Computed values

Stillinger-Weber (force field) run on orthorhombic ordered Cd0.8Hg0.2S0.8Te0.2 (Imm2), (001) in-plane biaxial strain of +2%, no out-of-plane cell relaxation (remark: without LO-TO splitting) finished: highest optical phonon frequency at Γ = 365 cm-1
GFN1-xTB (tight binding) run on tetragonal Ag3CuCl4 (I-42m), ε_biax = +2.4% in the (100) plane (remark: without LO-TO splitting) finished: highest optical phonon frequency at Γ = 245 cm-1